According to r2SCAN with HSE06 band edges, a vacant zinc site in ZnInGaO₄ (Cmcm) (under the most favorable growth conditions for the defect) has a defect formation energy at mid-gap of 3.44 eV.

At the r²SCAN level, the (010) surface plane of Fe₁₁Si (Cmmm) (terminated by 4 Fe over 4 Fe) shows a WF of 4.91 eV.